Simulation summary

| crystal | space group | case | method | remark | result |
|---|---|---|---|---|---|
| Cs2Mn3Te4 | Ibam | neutral Te vacancy, 36-atom cell | r2SCAN+rVV10 | not the ground state | net spin magnetization integrated over the cell 60 Bohr magnetons; max. atomic spin moment ms 4.663 Bohr magnetons |
| tetragonal CuPd5Se8 | I-4m2 | neutral palladium vacancy (6-fold site), 28-atom simulation cell, with respect to the elemental phases | HSE06 | doubtful: it includes the strain energy of another functional's geometry | defect formation enthalpy ΔHf 2.60 eV |
| hexagonal Bi2MnHf3Sc3 | P-62m | neutral hafnium vacancy, 27-atom simulation cell, with respect to the elemental phases | mBEEF | doubtful: it includes the strain energy of another functional's geometry | defect formation enthalpy ΔHf 1.88 eV |
| hexagonal CoSr3C3N3 | P6_3/m | - | r2SCAN+rVV10 | - | reciprocal of the direction-averaged inverse hole effective mass 3.287 m_0 |